Simulation summary

Crystal & Space group & System & Method & Remark & Result \\
\hline
anatase TiO2 & I41/amd & Rh substituting for Ti, 1 in 10 & PBEsol+SOC & doubtful: the moment doesn't fit the electron count, so bands are partly filled on this k-mesh & M_tot per cell 0.834 μ_B; maximum atom-resolved spin moment 0.494 μ_B; maximum absolute site-resolved orbital moment m_orb 0.473 μ_B \\
MoHfBa2O6 & Fm-3m & neutral Hf vacancy, 40-atom cell & HSE & doubtful & M_tot per cell 2 μ_B; maximum atom-resolved spin moment 0.815 μ_B \\